NbTa2C3 (P-3m1) was studied in DFT (PBE), where its DOS near EF (about ±0.4 eV) equals 0.319 states/eV per atom.

Within r2SCAN meta-GGA, the point defect As_Sb (7-fold site) in Ir3Ge7-type molybdenum antimonide (1 of 28 replaced) (remark: doubtful) is found to have a DOS near EF (about ±0.4 eV) of 0.690 states/eV per atom.

Within rev-vdW-DF2, the neutral point defect V_Si (site 2 of 7) in ordered W0.75Mo0.25Ge0.25Si1.75 (Pm) (supercell size: 24 atoms) is found to have a DOS near EF (about ±0.4 eV) of 0.368 states/eV per atom.

Within DFT (PBEsol), Ga2Y (P6/mmm) is found to have a DOS near EF (about ±0.4 eV) of 0.413 states/eV per atom.

Within r2SCAN meta-GGA, covellite copper(II) sulfide (P63/mmc) is found to have a DOS near EF (about ±0.4 eV) of 0.319 states/eV per atom.

Within r2SCAN meta-GGA, PdWSi (P-62m) is found to have a DOS near EF (about ±0.4 eV) of 0.581 states/eV per atom.

Within r²SCAN+rVV10, the neutral point defect V_O (next to 1 Ir and 2 Ti) in IrTiO4 (Cmmm) (supercell size: 24 atoms) is found to have a DOS near EF (about ±0.4 eV) of 0.408 states/eV per atom.

The neutral point defect C_Si (next to 4 C) in ordered SnSi1.5Ge0.5C2 (Cm) (supercell size: 30 atoms) was studied in WC, where its DOS near EF (about ±0.4 eV) equals 0.110 states/eV per atom.

GaBe3 (P-6m2) was studied in DFT (PBEsol), where its DOS near EF (about ±0.4 eV) equals 0.211 states/eV per atom.

Ti2NbMoAl12 (Pmmm) was studied in rev-vdW-DF2, where its DOS near EF (about ±0.4 eV) equals 0.298 states/eV per atom.

The point defect Zn_Mg in AgMg (R-3m) (25% Zn doping) was studied in DFT (PBE), where its DOS near EF (about ±0.4 eV) equals 0.316 states/eV per atom.

Within DFT (PBE), In3AsSb2 (Cmc21) is found to have a DOS near EF (about ±0.4 eV) of 0.357 states/eV per atom.

Within WC, the point defect Au_Ag in fcc silver (1 of 27 replaced) (remark: doubtful) is found to have a DOS near EF (about ±0.4 eV) of 0.287 states/eV per atom.

The neutral point defect V_Ga in GaIn2Sb3 (P3m1) (supercell size: 24 atoms) was studied in DFT (PBEsol) (remark: doubtful), where its DOS near EF (about ±0.4 eV) equals 0.307 states/eV per atom.

Within rev-vdW-DF2, the neutral point defect V_Te (next to 3 W) in WTaTe4 (P-6m2) (supercell size: 24 atoms) (remark: doubtful) is found to have a DOS near EF (about ±0.4 eV) of 0.531 states/eV per atom.

Within DFT (PBE), the point defect Ba_K in Au5K (P6/mmm) (1 of 6 replaced) is found to have a DOS near EF (about ±0.4 eV) of 0.254 states/eV per atom.

Within r²SCAN+rVV10, a neutral N interstitial in hcp Mg (P63/mmc) (36-atom cell) is found to have a DOS near EF (about ±0.4 eV) of 0.355 states/eV per atom.

Within DFT (PBEsol), Nb2Ti2CN3 (I4/mmm) is found to have a DOS near EF (about ±0.4 eV) of 0.433 states/eV per atom.

Si substituting for P in Nb2AsP (Imm2) (20% Si) was studied in rev-vdW-DF2 (remark: doubtful), where its DOS near EF (about ±0.4 eV) equals 0.379 states/eV per atom.

The neutral point defect S_Al in Al2CS (R-3m) (supercell size: 28 atoms) was studied in DFT (PBE), where its DOS near EF (about ±0.4 eV) equals 0.093 states/eV per atom.

The point defect Cl_N (site 2 of 2) in NbTaN (P31m) (1 of 9 replaced) was studied in DFT (PBEsol), where its DOS near EF (about ±0.4 eV) equals 0.511 states/eV per atom.

The point defect Ga_Si in barium disilicide (P6/mmm) (1 of 24 replaced) was studied in DFT (PBE) (remark: doubtful: the cells may differ in a second way, such as a distortion that only some of them made, so their differences needn't come from the stated change), where its DOS near EF (about ±0.4 eV) equals 0.496 states/eV per atom.

Ga2AgHf (P4/mmm) was studied in DFT (PBEsol), where its DOS near EF (about ±0.4 eV) equals 0.345 states/eV per atom.

ReW2S6 (Cm) was studied in rev-vdW-DF2 (remark: doubtful), where its DOS near EF (about ±0.4 eV) equals 0.408 states/eV per atom.

The point defect Hf_Y in AuCu3-type Sn3Y (12.5% Hf doping) was studied in r2SCAN meta-GGA, where its DOS near EF (about ±0.4 eV) equals 0.483 states/eV per atom.

Within WC, a neutral Ni vacancy (site 2 of 2) in CoNi3Si8 (Cmmm) (24-atom cell) is found to have a DOS near EF (about ±0.4 eV) of 0.270 states/eV per atom.

A vanadium-for-tungsten substitution (site 2 of 4) in ordered WGe0.75Si1.25 (Cm) (1 of 12 replaced) was studied in DFT (PBEsol), where its DOS near EF (about ±0.4 eV) equals 0.202 states/eV per atom.

Within DFT-LDA, the point defect S_N (site 2 of 3) in Zr6CN5 (P-3m1) (20% S doping) is found to have a DOS near EF (about ±0.4 eV) of 0.363 states/eV per atom.

The point defect Fe_W in PtWS3Te (P3m1) (1 of 4 replaced) was studied in DFT (PBE), where its DOS near EF (about ±0.4 eV) equals 0.650 states/eV per atom, its total magnetization of the cell equals 0.000 Bohr magnetons and its maximum site-projected spin moment equals 0.000 Bohr magnetons.

The neutral point defect V_O in cubic double perovskite barium magnesium rhenium oxide (supercell size: 30 atoms) was studied in DFT (PBE) (remark: doubtful), where its DOS near EF (about ±0.4 eV) equals 0.376 states/eV per atom and its near-EF spin polarization equals 72.67 %.

PtRhO4 (Cmmm) was studied in optB88-vdW, where its DOS near EF (about ±0.4 eV) equals 0.609 states/eV per atom.

Within DFT (PBE), Nb2CSn MAX phase (P63/mmc) is found to have a DOS near EF (about ±0.4 eV) of 0.476 states/eV per atom.